Relaxed structures from a DFT study of interstitial Cu in MgZnSe2 (P-4m2)

They can include metastable forms and reference structures, such as a clean host or a free molecule. Learned potentials proposed many of the starting structures, and made any amorphous part.

A periodic cell (CuMg12Se24Zn12, net moment 1 μB), relaxed in HSE06:
49
Lattice="-4.0806 -8.1612 -5.8158 4.0806 -8.1612 5.8158 -8.1612 4.0806 5.8158" pbc="T T T"
Zn -6.216 -6.129 -2.843
Se -2.054 -12.233 -1.526
Se -6.128 -8.181 -1.493
Se -2.045 -8.154 -1.534
Se -6.124 -4.064 -1.507
Se -2.034 -4.085 -1.55
Mg -4.084 -12.235 0.01
Mg -0.025 -12.219 -0.004
Mg -8.153 -8.168 0.041
Mg -4.076 -8.164 0.005
Mg -0.006 -8.148 -0.009
Mg -8.156 -4.083 0.003
Mg -4.062 -4.076 -0.02
Mg -0.008 -4.084 -0.008
Mg -0.024 -0.021 -0.005
Se -0.068 -14.282 1.539
Se -4.099 -10.199 1.537
Se -0.024 -10.189 1.514
Se -8.16 -6.104 1.519
Se -4.049 -6.107 1.496
Se 0 -6.116 1.52
Se -4.038 -2.044 1.508
Se 0.008 -2.047 1.518
Se -8.092 -2.034 1.55
Zn -2.056 -10.196 2.904
Zn 2.022 -10.207 2.888
Zn -10.195 -6.114 2.904
Zn -2.03 -6.111 2.914
Zn 2.037 -6.117 2.907
Zn -6.095 -6.02 2.855
Zn -10.2 -2.042 2.88
Zn -2.019 -2.045 2.911
Zn -6.123 -10.206 2.96
Zn -6.011 -2.041 2.973
Se -6.126 -12.325 4.276
Se -2.035 -8.158 4.289
Se 2.039 -8.168 4.274
Se -6.128 -8.085 4.274
Se -6.104 -4.073 4.327
Se -2.039 -4.079 4.304
Se -6.104 -0.012 4.332
Cu -6.131 -10.202 5.801
Mg -4.068 -8.158 5.8
Mg 0.01 -8.172 5.8
Mg -4.065 -4.081 5.84
Se -4.108 -6.142 7.319
Se -0.013 -6.136 7.311
Se -4.071 -2.048 7.368
Zn -2.058 -6.228 8.671

A periodic cell (CuMg12Se24Zn12, charge -1), relaxed in HSE06:
49
Lattice="-4.0806 -8.1612 -5.8158 4.0806 -8.1612 5.8158 -8.1612 4.0806 5.8158" pbc="T T T"
Zn -6.112 -6.147 -2.923
Se -2.101 -12.245 -1.749
Se -6.128 -8.16 -1.511
Se -2.049 -8.172 -1.514
Se -2.05 -4.053 -1.536
Se -6.106 -4.152 -1.388
Mg -8.166 -8.133 0.002
Mg -4.096 -8.087 0.01
Mg -4.052 -4.074 0.033
Mg -0.035 -4.066 0
Mg -8.197 -4.046 -0.02
Mg -3.9 -12.206 0.061
Mg -0.291 -12.231 0.061
Se 0.082 -14.33 1.544
Se 0.051 -10.087 1.546
Se -8.173 -6.08 1.5
Se -0.104 -6.113 1.478
Se -8.136 -2.01 1.515
Se -4.052 -2.021 1.529
Se -0.042 -2.005 1.47
Se -4.202 -10.06 1.568
Se -4.091 -6.082 1.583
Zn -2.092 -11.827 1.958
Cu -2.051 -9.407 2.553
Zn -10.235 -6.083 2.829
Zn -6.161 -6.121 2.934
Zn -10.151 -2.046 2.921
Zn -6.093 -2.007 2.892
Zn -2.024 -2.028 2.94
Zn -6.212 -10.092 2.953
Zn 2.03 -10.107 2.955
Zn -2.064 -6.013 3
Se -6.143 -12.21 4.261
Se 2.006 -8.074 4.329
Se -6.098 -4.046 4.277
Se -6.146 0.004 4.328
Se -6.293 -8.104 4.394
Se -2.115 -7.983 4.411
Se -1.962 -4 4.381
Mg -8.158 -12.208 5.787
Mg -4.193 -8.116 5.828
Mg -0.05 -8.134 5.832
Mg -8.146 -4.06 5.777
Mg -4.056 -4.077 5.807
Se -4.116 -2.034 7.3
Se -4.126 -6.087 7.365
Se -0.08 -6.146 7.379
Zn -6.195 -2.057 8.602
Zn -2.094 -6.136 8.728

A periodic cell (CuMg12Se24Zn12, charge +3, net moment 2 μB), relaxed in HSE06 with forces of up to 0.13 eV/Å left:
49
Lattice="-4.0806 -8.1612 -5.8158 4.0806 -8.1612 5.8158 -8.1612 4.0806 5.8158" pbc="T T T"
Cu -4 -8.17 -2.913
Zn -6.189 -6.039 -2.936
Se -2.031 -12.27 -1.542
Se -6.06 -8.168 -1.542
Se -2.015 -8.157 -1.514
Se -6.089 -4.077 -1.52
Se -2.016 -4.052 -1.529
Mg -8.145 -8.173 0.02
Mg -8.129 -4.072 -0.026
Mg -4.052 -4.09 -0.017
Mg -4.052 -8.159 0.115
Se 0.029 -14.334 1.523
Se 0.009 -10.255 1.508
Se -4.053 -10.237 1.533
Se -8.111 -6.112 1.506
Se -4.067 -6.091 1.549
Se 0.007 -6.068 1.506
Se -8.114 -2.03 1.503
Se -4.089 -2.037 1.497
Se 0.014 -2.001 1.517
Zn -6.096 -10.208 2.869
Zn -2.017 -10.204 2.898
Zn -10.097 -6.203 2.888
Zn -6.095 -6.117 2.914
Zn -2.02 -6.127 2.897
Zn -2.117 -2.134 2.881
Zn -6.096 -2.047 2.898
Zn -10.085 -1.947 2.892
Se 2.023 -8.163 4.222
Se -6.066 -12.249 4.254
Se -6.088 -8.179 4.274
Se -2.02 -8.165 4.266
Se -6.132 -4.077 4.299
Se -2.031 -4.096 4.297
Se -6.051 0.013 4.268
Mg -8.14 -8.126 5.728
Mg -8.113 -0.039 5.72
Mg 0.016 -8.172 5.76
Mg -4.039 -8.148 5.777
Mg -4.076 -4.089 5.791
Mg 0.013 -4.081 5.785
Mg -8.093 -4.079 5.896
Se -4.062 -6.124 7.329
Se 0.007 -6.136 7.299
Se -4.055 -2.053 7.329
Zn -6.103 -6.122 8.679
Zn -2.019 -6.12 8.67
Zn -6.107 -2.044 8.675
Mg -4.082 -4.083 11.442

A periodic cell (CuMg12Se24Zn12, charge +3, net moment 2 μB), relaxed in DD-RSH-CAM:
49
Lattice="-4.0806 -8.1612 -5.8158 4.0806 -8.1612 5.8158 -8.1612 4.0806 5.8158" pbc="T T T"
Cu -4.019 -8.168 -2.938
Zn -6.201 -6.021 -2.927
Se -2.031 -12.286 -1.52
Se -6.049 -8.19 -1.518
Se -2.038 -8.134 -1.511
Se -6.081 -4.074 -1.505
Se -2.021 -4.019 -1.505
Mg -8.15 -8.182 0.025
Mg -8.115 -4.069 -0.029
Mg -4.058 -4.09 -0.014
Mg 0.064 -8.154 0.096
Mg -4.052 -8.157 0.173
Se 0.052 -14.34 1.496
Se -4.046 -10.247 1.524
Se -0.005 -10.242 1.485
Se -8.104 -6.116 1.483
Se -4.062 -6.077 1.545
Se -0.001 -6.07 1.489
Se -8.104 -2.021 1.481
Se -4.091 -2.039 1.479
Se 0 -1.996 1.493
Zn -6.09 -10.212 2.85
Zn -2.013 -10.205 2.907
Zn -10.071 -6.235 2.901
Zn -6.09 -6.121 2.901
Zn -2.014 -6.13 2.906
Zn -2.151 -2.181 2.892
Zn -6.09 -2.04 2.881
Zn -10.047 -1.89 2.905
Se 2.007 -8.158 4.231
Se -6.056 -12.254 4.269
Se -6.091 -8.184 4.293
Se -2.009 -8.166 4.275
Se -6.144 -4.074 4.309
Se -2.025 -4.114 4.324
Se -6.054 0.019 4.288
Mg -8.143 -8.122 5.744
Mg -8.122 -0.039 5.736
Mg 0.012 -8.171 5.763
Mg -4.025 -8.144 5.759
Mg -4.076 -4.099 5.778
Mg 0.015 -4.083 5.79
Se -4.067 -6.129 7.317
Se 0.016 -6.14 7.283
Se -4.053 -2.065 7.313
Zn -2.013 -6.121 8.644
Zn -6.124 -6.11 8.673
Zn -6.118 -2.046 8.672
Mg -4.087 -4.084 11.41

A periodic cell (CuMg12Se24Zn12, charge +2, net moment 1 μB), relaxed in DD-RSH-CAM:
49
Lattice="-4.0806 -8.1612 -5.8158 4.0806 -8.1612 5.8158 -8.1612 4.0806 5.8158" pbc="T T T"
Cu -4.065 -8.142 -2.941
Zn -6.24 -5.998 -2.929
Se -2.054 -12.266 -1.521
Se -6.083 -8.165 -1.518
Se -2.063 -8.122 -1.509
Se -6.112 -4.056 -1.504
Se -2.048 -4.007 -1.506
Mg -8.157 -4.055 -0.013
Mg -4.086 -4.072 -0.002
Mg -4.081 -8.142 0.178
Se 0.023 -14.318 1.493
Se -4.073 -10.23 1.513
Se -0.024 -10.222 1.486
Se -8.117 -6.099 1.484
Se -4.087 -6.065 1.536
Se -0.022 -6.054 1.489
Se -8.12 -2.013 1.476
Se -4.118 -2.02 1.472
Se -0.016 -1.975 1.494
Zn -6.117 -10.195 2.886
Zn -2.045 -10.185 2.907
Zn -10.08 -6.213 2.894
Zn -6.111 -6.106 2.941
Zn -2.045 -6.115 2.91
Zn -2.18 -2.161 2.894
Zn -6.118 -2.027 2.918
Zn -10.057 -1.881 2.893
Se 1.988 -8.142 4.234
Se -6.073 -12.24 4.261
Se -6.104 -8.169 4.288
Se -2.039 -8.152 4.275
Se -6.155 -4.058 4.307
Se -2.055 -4.094 4.32
Se -6.078 0.035 4.283
Mg -8.146 -8.092 5.722
Mg -8.133 -0.028 5.719
Mg -0.014 -8.155 5.772
Mg -4.062 -8.133 5.785
Mg -4.109 -4.081 5.805
Mg -0.013 -4.067 5.8
Mg -8.1 -4.056 5.893
Mg -4.122 0 5.862
Se -4.081 -6.114 7.3
Se -0.015 -6.122 7.272
Se -4.067 -2.042 7.303
Zn -6.12 -6.093 8.658
Zn -2.046 -6.104 8.676
Zn -6.119 -2.03 8.66
Mg -4.088 -4.065 11.396

A periodic cell (CuMg12Se24Zn12, charge +1), relaxed in DD-RSH-CAM:
49
Lattice="-4.0806 -8.1612 -5.8158 4.0806 -8.1612 5.8158 -8.1612 4.0806 5.8158" pbc="T T T"
Cu -4.063 -8.145 -2.917
Zn -6.19 -6.044 -2.93
Se -2.047 -12.241 -1.526
Se -6.122 -8.148 -1.516
Se -2.03 -8.14 -1.504
Se -6.12 -4.059 -1.511
Se -2.048 -4.035 -1.519
Mg -8.161 -4.06 -0.013
Mg -4.085 -4.068 -0.009
Mg -4.081 -8.146 0.081
Se -0.003 -14.262 1.473
Se -4.076 -10.211 1.5
Se -0.013 -10.201 1.488
Se -8.135 -6.101 1.489
Se -4.082 -6.086 1.511
Se -0.01 -6.084 1.487
Se -8.145 -2.022 1.487
Se -4.097 -2.022 1.479
Se -0.001 -2.024 1.469
Zn -6.117 -10.193 2.89
Zn -2.043 -10.187 2.9
Zn -10.14 -6.156 2.887
Zn -6.109 -6.109 2.92
Zn -2.041 -6.113 2.9
Zn -2.104 -2.091 2.886
Zn -10.143 -1.954 2.89
Zn -6.118 -2.031 2.903
Se -6.099 -12.234 4.279
Se -6.108 -8.16 4.292
Se -2.04 -8.15 4.284
Se 2.015 -8.142 4.26
Se -6.129 -4.064 4.302
Se -2.044 -4.078 4.301
Se -6.098 0.021 4.285
Mg -8.147 -0.019 5.747
Mg -0.006 -8.152 5.781
Mg -8.154 -8.107 5.751
Mg -4.068 -8.145 5.797
Mg -4.085 -4.074 5.801
Mg -0.004 -4.068 5.797
Mg -4.111 0.009 5.841
Mg -8.115 -4.063 5.853
Se -4.079 -6.112 7.301
Se -0.012 -6.115 7.283
Se -4.072 -2.035 7.304
Zn -6.118 -6.096 8.678
Zn -2.043 -6.105 8.692
Zn -6.119 -2.024 8.681
Mg -4.088 -4.061 11.509

A periodic cell (CuMg12Se24Zn12, net moment 1 μB), relaxed in DD-RSH-CAM:
49
Lattice="-4.0806 -8.1612 -5.8158 4.0806 -8.1612 5.8158 -8.1612 4.0806 5.8158" pbc="T T T"
Zn -6.218 -6.13 -2.843
Se -2.057 -12.233 -1.513
Se -6.128 -8.181 -1.477
Se -2.044 -8.158 -1.515
Se -6.121 -4.066 -1.493
Se -2.033 -4.081 -1.531
Mg -4.086 -12.237 0.009
Mg -0.033 -12.211 -0.004
Mg -8.153 -8.169 0.039
Mg -4.077 -8.163 0.005
Mg -0.004 -8.147 -0.008
Mg -8.149 -4.09 0.002
Mg -4.062 -4.076 -0.018
Mg -0.006 -4.085 -0.007
Mg -0.03 -0.029 -0.005
Se -0.07 -14.282 1.526
Se -4.095 -10.2 1.516
Se -0.026 -10.185 1.501
Se -8.157 -6.107 1.505
Se -4.05 -6.108 1.481
Se -0.002 -6.116 1.506
Se -8.09 -2.034 1.538
Se -4.038 -2.043 1.492
Se 0.006 -2.05 1.506
Zn -6.123 -10.206 2.947
Zn -2.057 -10.197 2.905
Zn 2.022 -10.206 2.887
Zn -10.194 -6.114 2.903
Zn -2.032 -6.109 2.914
Zn 2.035 -6.116 2.905
Zn -6.093 -6.018 2.856
Zn -10.2 -2.043 2.894
Zn -2.021 -2.044 2.913
Zn -6.01 -2.04 2.973
Se -6.126 -12.327 4.287
Se -2.031 -8.157 4.301
Se 2.036 -8.168 4.287
Se -6.128 -8.082 4.286
Se -6.104 -4.071 4.343
Se -2.04 -4.078 4.319
Se -6.104 -0.013 4.349
Cu -6.131 -10.202 5.801
Mg -4.06 -8.151 5.798
Mg 0.011 -8.172 5.801
Mg -4.065 -4.082 5.837
Se -4.107 -6.14 7.305
Se -0.013 -6.136 7.295
Se -4.074 -2.049 7.349
Zn -2.057 -6.231 8.671

A periodic cell (CuMg12Se24Zn12, charge -1), relaxed in DD-RSH-CAM with forces of up to 0.17 eV/Å left:
49
Lattice="-4.0806 -8.1612 -5.8158 4.0806 -8.1612 5.8158 -8.1612 4.0806 5.8158" pbc="T T T"
Zn -6.111 -6.154 -2.918
Se -2.102 -12.246 -1.744
Se -6.133 -8.165 -1.495
Se -2.049 -8.172 -1.492
Se -2.051 -4.054 -1.522
Se -6.106 -4.143 -1.382
Mg -8.168 -8.133 0.004
Mg -4.104 -8.089 0.008
Mg -4.054 -4.074 0.032
Mg -0.036 -4.067 -0.001
Mg -8.195 -4.045 -0.022
Mg -3.905 -12.214 0.055
Mg -0.286 -12.238 0.053
Se 0.082 -14.333 1.532
Se -4.205 -10.067 1.545
Se 0.055 -10.093 1.521
Se -8.173 -6.078 1.485
Se -0.107 -6.116 1.463
Se -8.138 -2.012 1.501
Se -4.051 -2.023 1.514
Se -0.041 -2.006 1.454
Se -4.087 -6.083 1.568
Zn -2.092 -11.816 1.963
Cu -2.05 -9.384 2.559
Zn -10.236 -6.078 2.829
Zn -6.159 -6.123 2.932
Zn -10.151 -2.047 2.923
Zn -6.093 -2.004 2.89
Zn -2.024 -2.03 2.937
Zn -6.211 -10.095 2.95
Zn 2.027 -10.11 2.955
Zn -2.063 -6.009 3.006
Se -6.141 -12.211 4.274
Se 2.006 -8.077 4.346
Se -6.092 -4.045 4.285
Se -6.146 0.005 4.343
Se -6.289 -8.107 4.405
Se -2.116 -7.97 4.445
Se -1.965 -3.996 4.397
Mg -8.157 -12.208 5.787
Mg -4.195 -8.114 5.834
Mg -0.049 -8.133 5.838
Mg -8.136 -4.061 5.773
Mg -4.057 -4.077 5.809
Se -4.118 -2.034 7.286
Se -4.128 -6.084 7.353
Se -0.077 -6.147 7.37
Zn -6.197 -2.064 8.602
Zn -2.094 -6.136 8.729
